| formula | system | theory | rise of the SiHBr2 (at 27.19 fs) [Å] | rise of the SiHBr2 (at 57.99 fs) [Å] | rise of the SiHBr2 (at 95.39 fs) [Å] | rise of the SiHBr2 (at 148.19 fs) [Å] | rise of the SiHBr2 (at 297.79 fs) [Å] |
|---|---|---|---|---|---|---|---|
| initially bare Si(100), with buckled dimers (p(2×2)), then modified (added HBr: 6.8 per nm²) | recoil ejection of SiHBr2 from the surface, kick along the outward normal to the group SiHBr2 as a whole, which has 1 Si-Si bond to the surface and whose Si lies 1.29 Å below the highest atom, 1.18 nm² cell at 0 K, one trajectory after a recoil of 3.642 eV | r2SCAN molecular dynamics | 0.510 | 1.02 | 1.52 | 2.00 | 2.50 |